{"formula": "layer of atomic H on the Mo/Si-terminated tetragonal MoSi2(110) surface", "case": "9.3 H atoms per nm²", "xc": "r2SCAN+rVV10 on rescaled rev-vdW-DF2 geometries", "remark": "the same calculation in rev-vdW-DF2 missed its lab check on pure metals; metastable, as a structure with two adatoms bonded lies lower", "mean adsorption energy of H per atom, gas-phase ½ H2 reference, negative if exothermic [eV]": -0.32}
{"formula": "a layer of atomic H on the Mo(111) surface", "case": "9.7 H atoms/nm²", "xc": "BEEF-vdW on rescaled rev-vdW-DF2 geometries", "remark": "the same calculation in rev-vdW-DF2 missed its lab check on pure metals", "mean adsorption energy of H per atom, gas-phase ½ H2 reference, negative if exothermic [eV]": -0.42}
{"formula": "adsorbed layer of atomic hydrogen on the Ni/Si-terminated NiSi(010) surface", "case": "b<a<c, H areal density 10.4 nm⁻²", "xc": "RPBE on rescaled rev-vdW-DF2 geometries", "remark": "the same calculation in rev-vdW-DF2 missed its lab check on pure metals", "mean adsorption energy of H per atom, gas-phase ½ H2 reference, negative if exothermic [eV]": -0.24}